First-principles data

KRhO<sub>2</sub> [No. 166]
functional: r2SCAN+rVV10
magnetic moment per atom: 0.00 μ_B/atom

(H<sub>3</sub>O)I [No. 160]
functional: r2SCAN+rVV10
magnetic moment per atom: 0.00 μ_B/atom